{"formula": "magnesium platinum silicide MgPtSi", "sg": "P4/nmm", "case": "lattice fixed to that of MgNiSi", "measured": "unstrained MgPtSi (phase not stated): band gap 0 eV (a metal, no gap)", "xc": "M06-SX", "calculated Eg [eV]": 0.00}
{"formula": "PbCs2Cl2At2", "sg": "I4/mmm", "xc": "HSE12s", "calculated Eg [eV]": 2.97}
{"formula": "Zn3MgSe3Te", "sg": "P3m1", "xc": "DFT (PBEsol)", "calculated Eg [eV]": 0.55}
{"formula": "sodium mercury selenide Na2HgSe2", "sg": "I4/mmm", "xc": "evGW0@PBEsol", "calculated Eg [eV]": 2.70}